First-principles data

At the DFT-PBEsol level, RbSrTlCl6 (space group P312) (remark: without LO-TO splitting) shows an ω_max(Γ) of 236 cm^-1. At the DFT-PBEsol level, Ag2ScInS4 (space group I-4) (+1.2% shear, axes [001] and [100]) (remark: without LO-TO splitting) shows an ω_max(Γ) of 348 cm^-1. At the DFT-PBEsol level, ordered Ga0.5In0.5As0.5Sb0.5 (space group Pmm2) (remark: without LO-TO splitting) shows an ω_max(Γ) of 221 cm^-1. At the DFT-PBEsol level, wurtzite MgSe (space group P63mc) (under biaxial strain of +1% in the (0001) plane) (remark: without LO-TO splitting) shows an ω_max(Γ) of 281 cm^-1. According to DFT-PBEsol, Sc2S2O6ClF (space group Pm) (fixed Sc2Se2O6ClF cell) (remark: without LO-TO splitting) has an ω_max(Γ) of 1000 cm^-1. At the DFT-PBEsol level, orthorhombic CoSe2 (space group Pnnm) (remark: without LO-TO splitting) shows an ω_max(Γ) of 267 cm^-1. At the DFT-r2SCAN level, NbRhCo4 (space group F-43m) (remark: without LO-TO splitting) shows an ω_max(Γ) of 347 cm^-1. At the DFT-HSE06 level, BaBiSe3 (space group C2/m) (remark: without LO-TO splitting) shows an ω_max(Γ) of 253 cm^-1. At the MACE-MPA-0 (machine-learned potential) level, Pb3Si5 (space group R3m) (remark: without LO-TO splitting) shows an ω_max(Γ) of 410 cm^-1. As measured, SiC (15R, R3m) at ambient pressure has a highest zone-centre phonon of 965 cm⁻¹ (Raman). At the DFT-PBEsol level, 15R-SiC (space group R3m) (under 5 GPa pressure) (remark: without LO-TO splitting) shows an ω_max(Γ) of 945 cm^-1. At the rVV10 level, SiBiTe3 (space group P-31m) (remark: without LO-TO splitting) shows an ω_max(Γ) of 464 cm^-1. According to PBEsol+D3(BJ)+SOC, HfTeH2 (space group R3m) (remark: without LO-TO splitting) has an ω_max(Γ) of 1339 cm^-1.